| formula | symmetry | system | measured | method | remark | result |
|---|---|---|---|---|---|---|
| trigonal LiCaGaF6 (lithium calcium gallium fluoride) | P312 | (11-20) surface plane, 10.2 Å film | - | HSE06 | - | calculated Eg^dir 7.571 eV |
| KC2N5H4O6 | P1 | - | - | r2SCAN+D3(BJ) | - | calculated Eg^dir 3.012 eV |
| Ca4Zn2Cd2AsP3 | Pm | - | - | PBEsol | - | mean atomic volume 22.4 A^3/atom |
| rhombohedral hexalithium uranate | R-3m | - | - | r2SCAN+SOC | - | calculated Eg^dir 2.042 eV |
| hexagonal tantalum(IV) selenide | P-6m2 | point defect Ru_Ta (site 1 of 3), 1 in 16 | - | TM | doubtful: it includes the strain energy of another functional's geometry | energy of substitution 0.75 eV |
| Ca2Al2O5 | Ima2 | - | - | DSH | - | calculated width of the largest electronic gap close to EF 7.056 eV; calculated electronic gap between occupied and empty levels 7.056 eV |
| NbIr intermetallic | - | (101) slab, about 9 Å thick | - | MGGAC | - | density of states N(E) averaged over approximately EF ± 0.2 eV 0.795 states/eV per atom |
| Sc2GaAl2N5 | R3m | Hg substituting for Al (site 2 of 2), 1 in 8 | - | r²SCAN | - | total magnetization of the cell 1 μ_B; maximum spin magnetic moment on a single atom 0.155 μ_B |
| tetragonal SrRuFeGe2 (strontium ruthenium iron germanide) | I-4m2 | - | - | r²SCAN | - | mean atomic volume 18.7 A^3/atom |
| rhombohedral SrNiGe2 (strontium nickel germanide) | R-3m | (11-20) surface plane, 4.0 Å film | - | BEEF-vdW | - | workfunction 3.56 eV |
| hexagonal Nb2MoVS8 (niobium molybdenum vanadium sulfide) | P-6m2 | point defect Sb_S (site 1 of 4), 12.5% Sb | - | EV93 | - | density of states N(E) averaged over approximately EF ± 0.4 eV 0.340 states/eV per atom; degree of spin polarisation around EF -23.81 %; total magnetization of the cell 1.605 μ_B; maximum spin magnetic moment on a single atom 0.947 μ_B |
| rhombohedral Y5CN4 | R-3m | - | - | PBEsol | - | elastic stiffness c33 308.2 GPa; elastic stiffness c44 114.7 GPa; ν_VRH 0.223; polycrystalline longitudinal sound velocity 7.287 km/s; transverse wave speed cT in a polycrystalline solid 4.352 km/s; θD from the mean sound velocity 586.2 K |
| orthorhombic Pb5S2SeTe2(010) surface | Imm2 | 12.4 Å film | - | revTPSS | doubtful: it includes the strain energy of another functional's geometry | surface formation energy 0.14 J/m2 |
| trigonal CaScCu2Ge2 (calcium scandium copper germanide) | P-3m1 | - | - | HSE06 | - | formation energy from the elements -0.61 eV/atom |
| HfPd9Sn2 | P4/mmm | Bi substituting for Sn, 1 in 4 | - | r2SCAN+D3(BJ)-ATM | - | energy of substitution 1.19 eV |
| tetragonal LaPtBN | P4/nmm | point defect Zr_La, 1 in 8 | - | AM05 | - | density of states N(E) averaged over approximately EF ± 0.4 eV 0.320 states/eV per atom |
| Fe12CoNi3 | Pm-3m | - | - | LDA | - | B0 215 GPa |
| orthorhombic MgRuIn2 intermetallic | Cmcm | point defect Fe_Ru, 1 in 6 | - | PBEsol | - | energy of substitution 0.79 eV |
| Ni3Si4 | C2/m | (010) surface, 5.4 Å film | - | MS1 | - | workfunction 4.85 eV |
| rhombohedral BaPd2Al intermetallic | R-3m | neutral point defect V_Pd, 52-atom cell, from the pure elements | - | r2SCAN+rVV10 | doubtful: it includes the strain energy of another functional's geometry | E_f 1.49 eV |
| tetragonal ZrAu2 intermetallic | I4/mmm | (100) surface plane, 3.5 Å film | - | MACE-MPA-0 (machine-learned potential) | - | surface formation energy 1.37 J/m2 |
| Ta2CoNi5Al4 | I4/mmm | - | - | TM | doubtful: it includes the strain energy of another functional's geometry | formation energy from the elements -0.48 eV/atom |
| monoclinic SnSi6 (tin silicide) | C2/m | neutral point defect V_Si (site 6 of 6), 42-atom cell, Sn-rich | - | BEEF-vdW | doubtful: it includes the strain energy of another functional's geometry | E_f 1.79 eV |
| cubic perovskite strontium ferrate(IV) | Pm-3m | - | ordered moment 2.7 μB (cubic perovskite, for Fe, spiral order, near-stoichiometric oxygen) | LDA+SOC | - | density of states N(E) averaged over approximately EF ± 0.4 eV 0.285 states/eV per atom; maximum spin magnetic moment on a single atom 2.629 μ_B; highest atom-resolved orbital moment mL in absolute value 0.022 μ_B |